Calculated properties

We ran LDA on a neutral indium-site vacancy (V_In) (next to 4 As) in monoclinic In4Ga2PAs5 (space group C2, #5) (periodic cell with 36 atoms) and found that its calculated HOMO-LUMO energy gap ΔE_HL is 0.000 eV.
When arsenic at the sulfur position (As_S) (site 1 of 5) in monoclinic HgZn6S5Se2 (space group Cm, #8) (1 out of 15) is calculated with PBEsol (remark: doubtful: it relaxed to a cell whose proportions differ from the given one's by over 8%), the ΔE_sub is 2.29 eV.
We ran r2SCAN+SOC on tetragonal LaTa2Ir2 (space group I4/mmm, #139) and found that its density of states N(E) averaged over approximately E_F ± 0.4 eV is 0.590 states/eV per atom.
When ScInMn2O6 (space group R3) is calculated with HSE06 (remark: doubtful), the calculated largest energy gap near the Fermi level is 1.125 eV.
When tungsten at the tantalum position (W_Ta) in hexagonal TaNb2AlB8 (space group P6/mmm, #191) (1 out of 4) is calculated with PBEsol, the ΔE_sub is 1.68 eV.
When iodine at the sulfur position (I_S) (site 1 of 2) in monoclinic ordered PtS0.5SeTe0.5 (space group Cm, #8) (1 out of 6) is calculated with r2SCAN+D3(BJ), the ΔE_sub is 0.83 eV.
When a (1 1 0)-oriented surface of monoclinic ordered NaCl0.8Br0.2 (space group C2/m, #12) (3.8 Å thick film) is calculated with LDA, the electron affinity (EA) is 2.71 eV.
We ran PET-OMAD-S (machine-learned potential) on Sc2Ti6As3P (space group Amm2) and found that its atomic volume is 16.1 Å^3/atom.
When a neutral Ca vacancy in Ca2ZnGa4Al3 (space group P-4m2) (30-atom cell) is calculated with HSE06, the density of states N(E) averaged over approximately E_F ± 0.4 eV is 0.208 states/eV per atom.
We ran HSE06 on the (10-10) surface of PtCu2 (space group P-3m1) (4.6 Å film) (remark: doubtful: it includes the strain energy of another functional's geometry) and found that its surface energy is 1.81 J m⁻².
When Zn6AgTi7O21 (space group P1) (close pair) is calculated with PBEsol, the pairwise interaction energy ΔE_int (positive = repulsive) is -0.317 eV.
We ran BLYP on antimony at the tellurium position (Sb_Te) in cubic ordered Mg0.25Cd0.75Te (space group P-43m, #215) (1 out of 16) (remark: doubtful) and found that its total spin magnetic moment of the cell is 0.167 μB and its maximum spin magnetic moment on a single atom is 0.023 μB.